r2SCAN gives Sn2Zr in Fddd a Zr 4d partial density of states at the Fermi level per eV per Zr atom of 0.65, a Sn 5s partial density of states at the Fermi level per eV per Sn atom of 0.019 and a Sn 5p partial density of states at the Fermi level per eV per Sn atom of 0.15.
r2SCAN+rVV10 gives C16H19IO3S in P-1 an EFG V_zz (S) of -2.71 ×10²¹ V/m², an asymmetry parameter of the electric field gradient at S of 0.50, a magnitude of e²qQ/h at the S site of 4.54 MHz, a highest S NQR frequency of 2.36 MHz, an EFG V_zz (I) of 108 ×10²¹ V/m² and an asymmetry parameter of the electric field gradient at I of 0.03.
r2SCAN gives the 193Ir Mössbauer resonance in IrAgLi2F8 in Cmmm an isomer shift (IS) at the Ir site relative to Ir metal of -1.50 mm/s.
r2SCAN predicts that Y4ZnS2 in Cmcm has a magnitude of e²qQ/h at the S site of 0.879 MHz and a highest S NQR frequency of 0.489 MHz.
r2SCAN predicts that Pt3YO6 in Cmmm has a cohesive energy with SOC of 5.05 eV per atom.
r2SCAN+rVV10 gives CdAt3 in C2 an atomic volume of 44 Å³/atom.
r2SCAN gives GaMgIO6 in P-31c a Ga 4s electron count per atom (filled states) of 0.5, a barycentre of the filled part of the Ga 4s band referenced to the valence band edge E_v of -5.81 eV, a Ga 4p electron count per atom (filled states) of 0.7, a barycentre of the filled part of the Ga 4p band referenced to the valence band edge E_v of -3.89 eV, an I 5p electron count per atom (filled states) of 1.4 and a barycentre of the filled part of the I 5p band referenced to the valence band edge E_v of -6.04 eV.
r2SCAN predicts that Al4AuLaSi2 in R-3m has an EFG V_zz (La) of 1.51 ×10²¹ V/m², an asymmetry parameter of the electric field gradient at La of 0.00, a magnitude of e²qQ/h at the La site of 7.50 MHz, a highest La NQR frequency of 1.61 MHz, an EFG V_zz (Si) of -1.53 ×10²¹ V/m² and an asymmetry parameter of the electric field gradient at Si of 0.00.
r2SCAN predicts that HfTiCo2Bi2 in Pm has a DOS effective mass m_d* of the conduction band of 3.8 m_0, a conduction band effective density of states N_c at 300 K of 1.9e+20 per cm³, an energy separation between the two lowest conduction bands of 0.00 eV, a m_h* of 0.90 m_0, a density of states effective mass of holes of 2.5 m_0 and an effective valence band density of states (300 K) of 1e+20 per cm³.
r2SCAN gives NiTiHf in Cmcm a width of the energy range where the principal components of Re ε differ in sign of 0.00 eV and a mean ε2 over 800–2500 nm (interband only, no Drude term) of 41.
r2SCAN+rVV10 shifted to the HSE06 gap predicts that C26H20N2O8 in P-1 has an index of refraction at 589 nm for light polarized 44° from the c-axis of 1.51, a refractive index at 589 nm nearly normal to the ac plane of 1.95 and a n (λ = 589 nm, E at 45° to a) of 2.10.
r2SCAN gives ZnIrMnTi in F-43m an interband contribution to ε_2 at 3 eV of 25 and an interband contribution to ε_2 at 5 eV of 8.7.
r2SCAN predicts that ordered Hf0.5Ti0.5P in P63mc has an atomic volume of 17 Å³/atom.
r2SCAN+U gives VSn3Sr4O12 in Fmmm an effective mass of electrons of 4.10 m_0.
r2SCAN predicts that CdTlCsF6 in Imma has an atomic volume of 20 Å³/atom.
r2SCAN gives Sr3Li4Ge2N6 in C2/m a band gap E_g neglecting spin-orbit coupling (r2SCAN) of 2.71 eV.